rock salt Al0.75Sc0.25N with Zn on 4.17% of the cation sites and Hf on 4.17% of the cation sites (stress-free, one quasi-random Al32Sc12Hf2Zn2N48 cell) was studied in DFT (PBEsol) (remark: the same calculation in r2SCAN+rVV10 missed its lab check), where its energy relative to the wurtzite phase equals 71.9 meV per formula unit.